Calculated properties

GaP, substitutional palladium on the gallium site, total magnetization (μB): 3 for q = 0, 2 for q = -1 / r²SCAN (remark: the spin is unsure; such values missed their lab check) / PL FWHM (0 K, electron capture, initial charge 0): 0.12 eV / emission linewidth at 0 K for hole capture by the -1 charge state: 0.14 eV
diamond cubic Si (space group Fd-3m), Au on Si's site next to S on Si's site, charge +1, spin 1, about C3v symmetry, nucleus: Au with 3 Si at 2.40 Å and 1 S at 2.71 Å, part of the defect and with the most spin / HSE06 (remark: transition-metal guests' couplings missed their lab check; the ground state is unsure; the orbital term is left out, and may be large) / ¹⁹⁷Au principal hyperfine coupling constant of smallest magnitude: -42.8 MHz / A(¹⁹⁷Au) principal value (second largest in magnitude): -42.8 MHz / ¹⁹⁷Au principal hyperfine coupling constant of largest magnitude: -76.3 MHz / core-polarization contribution to the isotropic ¹⁹⁷Au hyperfine coupling: -4.35 MHz